Calculated properties

At the LAK level, VCoFe (P4/nmm) (remark: doubtful) shows a formation energy per atom of -0.05 eV/atom.

According to MACE-MPA-0+D3(BJ) (machine-learned potential), Cu₂AlGaO₄ (R-3m) has a bulk modulus of 162 GPa.

According to r2SCAN+D3(BJ), 1T''-VTe2 (C2/m) (-1% biaxial strain in the (010) plane) has a mean density of states in a window of roughly ±0.2 eV centred on E_F of 0.484 states/eV per atom, a strain energy of 1.367 meV/atom and a mean in-plane stress σ_∥ (positive = tensile) of -0.935 GPa.

According to TASK, t-ZrO₂ (remark: doubtful) has a hole effective mass (harmonic mean over directions) of 1.554 m_0.

At the DFT (PBEsol) level, PbSi₈C (R3m) shows a mean atomic volume of 19.5 Å3/atom.

At the vdW-DF2 level, ordered Cd₀.₂Hg₀.₈S (I-4) shows a C44 of 18.56 GPa, a ν_VRH of 0.368, an aggregate compressional wave velocity V_P of 3.066 km s⁻¹, a transverse elastic wave velocity in the polycrystal of 1.402 km s⁻¹ and a Debye temperature from elastic constants of 152.4 K.

According to r2SCAN meta-GGA, Hg₉Li (Pmmm) has a mean atomic volume of 24.5 Å3/atom.

At the PET-OMat-S (machine-learned potential) level, HfW₂AlC₂ (P6₃/mmc) (remark: without LO-TO splitting) shows an ω_max(Γ) of 730 cm⁻¹.

At the MACE-MPA-0 (machine-learned potential) level, Mn₅Ga (Cmmm) (under biaxial strain of +1% in the (001) plane) (remark: doubtful: it relaxed to a cell whose proportions differ from the given one's by over 8%) shows a mean atomic volume of 12.0 Å3/atom.

At the BEEF-vdW level, TaRuCo2 (P4/mmm) shows a mean atomic volume of 13.1 Å3/atom.

At the HSE06 hybrid DFT level, BaMoO₄ (I4₁/a) (at a pressure of 16 GPa) shows an electron effective mass of 1.71 m_0.

According to RPA@r2SCAN, RbCl3 (R-3m) (remark: doubtful: it includes the strain energy of another functional's geometry) has a formation energy per atom of -1.11 eV/atom.

At the SevenNet-l3i5 (machine-learned potential) level, Ta2Ag2C (R-3m) shows a C11 of 174.4 GPa, a C12 of 112.4 GPa, a C13 of 129.5 GPa, a C33 of 228.2 GPa and a C44 of -37.06 GPa.

According to DFT (PBEsol), Ba₂SbBr (R-3m) has a formation energy per atom of -1.59 eV/atom.

According to r2SCAN+D3(BJ), HfZr₂S₃Se₃ (Cm) (under biaxial strain of +0.8% in the (001) plane) has a mean atomic volume of 24.2 Å3/atom.

At the HSE06 hybrid DFT level, SrAu3Sn (P4/nmm) shows a mean density of states in a window of roughly ±0.2 eV centred on E_F of 0.391 states/eV per atom.

At the DFT (PBEsol) level, NiCoSn8 (C222) shows a mean atomic volume of 21.9 Å3/atom.

At the SCAN level, Zn2Pb5S5Se2 (Cm) shows an electron effective mass of 0.40 m_0.

According to HSE06 hybrid DFT, Ca2ZnSeO6 (R-3) has a theoretical E_g of 3.34 eV.

According to DFT (PBEsol), Sr3NiN2O (P4/mmm) (on the lattice of Ba3NiN2O) has a magnetic moment per atom of 0.28 Bohr magnetons per atom.

At the AM05 level, Nb₄Co₃Ni₃Ga₂ (Pm) (remark: doubtful: it includes the strain energy of another functional's geometry) shows a formation energy per atom of -0.33 eV/atom.

At the r2SCAN meta-GGA level, MnNi7 (R-3m) shows a theoretical E_g of 0.00 eV.

According to r2SCAN meta-GGA, BaSrCu₂Si₂ (P-6m2) (same cell size and shape as BaSrAu₂Si₂) has a mean density of states in a window of roughly ±0.4 eV centred on E_F of 0.672 states/eV per atom.

According to vdW-DF2, CeSeF (P4/nmm) (same cell size and shape as CeSF) has a mean density of states in a window of roughly ±0.2 eV centred on E_F of 1.791 states/eV per atom, a spin polarization ratio near the Fermi energy of 99.75 % and a largest on-site spin moment of 0.978 μB.